Calculated properties

With r²SCAN+rVV10, we obtain for the (001) surface plane of lead ytterbium sulfide (PbYb2S4) (space group Pnma) (top layer S, then S and Pb) a site-projected magnetic moment of the outermost Yb atoms of 0.46 Bohr magnetons.

With DFT (r2SCAN), we obtain for the (100) surface plane of Sc6Pd7Al16 intermetallic (space group Fm-3m) (top layer 4 Al, then Sc) a workfunction of 4.33 eV.